DFT results

r²SCAN+rVV10 gives a statistically disordered mixed crystal of Ti0.067Hg0.933Se in F-43m an E_f of -0.3 eV per atom.
r²SCAN+rVV10 with HSE06 band edges predicts that Sb on Te's site in RhGeTe3 in R-3 has a number of singly occupied orbitals in the 0 charge state of 1 and a number of singly occupied orbitals in the -1 charge state of 0.00.
r²SCAN with HSE06 band edges predicts that F on O's site in Li4UO5 in I4/m (site 8h at 0.09 0.71 0) has a zero-phonon line for hole capture in charge state 0 of 2.54 eV, a lattice relaxation energy for hole capture by the 0 charge state of 0.84 eV, an average vibrational quantum for hole capture by a center of charge 0 of 86 meV, a lower-bound estimate of the Huang–Rhys parameter S for hole trapping in charge state 0 of 9.8, a classical activation energy for non-radiative capture of a hole by the defect with charge 0 of 0.85 eV and a PL peak position for radiative hole capture by the 0 charge state of 1.70 eV.
DFT (r2SCAN) gives the (331) surface of CuFeCr4S8 in F-43m (ending in Cr (out of 3 Cr) over half a plane of S, Cu, half a plane of S and 2 S, from the bulk band edges) an electron affinity of 4.3 eV.
DFT (r2SCAN) predicts that RhFeSr3O7 in I4mm has a Js of 0.38 T and a spin polarization of the density of states at the Fermi level of -53 %.
DFT (r2SCAN) predicts that a Ru2Gd5O12(11-2) slab in C2/m (O termination above RuO4, from the bulk band edges) has an electron affinity of 4.3 eV.
hybrid DFT (HSE06) gives H_{i} migration in zinc-blende aluminium arsenide (charge state -1) a migration energy for three-dimensional diffusion of 1.30 eV.
r²SCAN+rVV10 gives silicon monoarsenide in Cmc2_1 a calculated monolayer band gap of 2.02 eV and a calculated minimum direct band gap of the monolayer of 2.15 eV.
r²SCAN with HSE06 band edges gives a sulfur vacancy in yttrium thiophosphate in I4_1/acd (32g site at (0.09, 0.11, 0.0), under growth conditions most favorable to the defect) (remark: further charges may be stable) a midgap formation energy of 0.89 eV.
DFT (r2SCAN) gives a ZnV4GeC2(10-10) slab in P-6m2 (Zn (out of V2Zn) termination above 2 V (out of V2Ge) and 2 C and, on the other side, Ge (out of V2Ge) termination above 2 V (out of V2Zn) and 2 C) an average surface energy of 2.01 J/m2 and an average tensile surface stress (τ11 + τ22)/2 of 1.6 N/m.
r²SCAN+rVV10 gives TlH2SI in Pmma a layer exfoliation energy of 16.5 meV/Å², an energy per atom required to isolate a layer from the bulk of 77 meV/atom, an ionisation energy I of the free-standing layer of 4.43 eV and a depth of the monolayer conduction band minimum below the vacuum level of 1.53 eV.
r²SCAN with HSE06 band edges predicts that C on O's site in Bi2WO6 in Pca21 (site 4a at 0.23 0.27 0.85) has a number of singly occupied orbitals in the +4 charge state of 0.00, a number of singly occupied orbitals in the +3 charge state of 1, a number of singly occupied orbitals in the +2 charge state of 0.00, a number of singly occupied orbitals in the 0 charge state of 0.00 and a number of singly occupied orbitals in the -2 charge state of 0.00.